First-principles data

1. strontium tungstate (space group C2/c, monoclinic), substitutional Pb impurity at the Sr site (Pb_Sr), on 1 of 4 sublattice sites: HSE06 hybrid DFT substitution energy E_sub 4.80 eV
2. TaPt3S4Se4 (space group P3m1), I substituting for S (site 4 of 4), 1 in 12: MS1 (remark: doubtful: it includes the strain energy of another functional's geometry) substitution energy E_sub 0.52 eV
3. CsK2Au3Sb2 (space group R-3m), Na substituting for Cs, 1 in 4: DFT (PBEsol) substitution energy E_sub 0.73 eV
4. scheelite-type barium tungstate, substitutional Re impurity at the W site (Re_W), on 1 of 4 sublattice sites: HSE06 hybrid DFT (remark: doubtful: it includes the strain energy of another functional's geometry) substitution energy E_sub 3.47 eV
5. plutonium trihydride (space group P63/mmc, hexagonal), substitutional La impurity at the Pu site (La_Pu), on 1 of 6 sublattice sites: PET-OMat-S (machine-learned potential) substitution energy E_sub -0.44 eV
6. CoTa2 (space group I4/mcm, tetragonal), substitutional Hf impurity at the Ta site (Hf_Ta), on 1 of 16 sublattice sites: rev-vdW-DF2 (remark: doubtful: it includes the strain energy of another functional's geometry) substitution energy E_sub -0.02 eV
7. ordered SnS1.5Se0.25Te0.25 (space group Cm, monoclinic), substitutional In impurity at the Sn site (In_Sn) (next to 5 S and 1 Te), on 1 of 8 sublattice sites: MACE-MPA-0 (machine-learned potential) substitution energy E_sub -0.03 eV
8. HgWO4 (space group C2/c), S substituting for O (4-fold site), 1 in 16: DFT (PBEsol) substitution energy E_sub 2.41 eV